Calculated properties

Within DFT (PBEsol), orthorhombic MgZrN₂ (magnesium zirconium nitride) (No. 62) is found to have a frequency of the lowest Γ-point optical mode (negative values denote imaginary frequencies) of 96.83 1/cm, an average κL at 300 K of 23.13 W/m·K and a directionally averaged lattice thermal conductivity at 300 K without isotope scattering of 23.86 W/m·K.

In3GaSe4 (R3m) was studied in rVV10, where its frequency of the lowest Γ-point optical mode (negative values denote imaginary frequencies) equals 18.63 1/cm.

Within SCAN, tetragonal Ta-Pd-Zn compound TaPd₆Zn (No. 123) (remark: doubtful: it includes the strain energy of another functional's geometry) is found to have a ΔEf of -0.49 eV per atom.

Within DFT (r2SCAN), tetragonal AuFeI₄ (gold iron iodide) (No. 82) (cell parameters taken from AgFeI₄) is found to have a frequency of the lowest Γ-point optical mode (negative values denote imaginary frequencies) of 21.19 1/cm.

Within MN15, orthorhombic LaAuSe₂ (lanthanum gold selenide) (No. 58) is found to have a calculated band-gap energy of 3.65 eV.

trigonal LaAgCdP₂ (lanthanum silver cadmium phosphide) (No. 156) was studied in DFT (PBEsol) (remark: doubtful), where its orientationally averaged electronic relative permittivity εr,∞ equals 16.79, its average κL at 300 K equals 3.338 W/m·K, its phonon thermal conductivity perpendicular to the c-axis at 300 K equals 4.021 W/m·K, its c-axis lattice thermal conductivity at 300 K equals 1.974 W/m·K, its directionally averaged lattice thermal conductivity at 300 K without isotope scattering equals 3.366 W/m·K and its directionally averaged long-wavelength refractive index equals 4.098.

chalcopyrite CuBSe2 (I-42d) was studied in mBJ, where its calculated band-gap energy equals 1.98 eV.

Within DFT-LDA, Sn2In2Te5 (P-3m1) is found to have a volume of 29.8 Å³ per atom.